| Formula | Symmetry | Case | Theory | Result |
|---|---|---|---|---|
| PbCaSn2O6 | P4/mmm, tetragonal | - | HSE06 | calculated smallest direct gap 3.451 eV |
| ZrPt2Se6 | C2/m | - | PBEsol0 | calculated smallest direct gap 1.803 eV |
| C4H8N12S6 | P21/c | - | rVV10 | calculated smallest direct gap 0.341 eV |
| RbLiZnTe2 | I-4m2 | - | LDA | calculated smallest direct gap 1.756 eV |
| Bi2YS4I | C2/m, monoclinic | - | RS-DDH | calculated smallest direct gap 1.905 eV |
| SrCaTe4 | P4/nbm, tetragonal | - | HSE12s | calculated smallest direct gap 1.669 eV; median optical transition energy 4.233 eV |
| Mg3Nb2O8 | C2/m, monoclinic | -3% [100] uniaxial strain | DD-RSH-CAM | calculated smallest direct gap 7.776 eV; median optical transition energy 11.88 eV |
| AgZn2GaO4 | I-42m, tetragonal | at 16 gigapascals | LAK | calculated smallest direct gap 1.381 eV |